First-principles data

Calculations on an O atom (bonded to 2 In and 1 Ga at 1.85 to 2.15 Å) in a-InGaZnO4 at a low density of 4.75 g/cm³ (melt-quench model no. 5, without defects) with LAK on r2SCAN geometries (remark: such values missed their lab check; a learned potential made the glass) yield a nuclear quadrupole coupling constant C_Q of ¹⁷O of 4.44 MHz.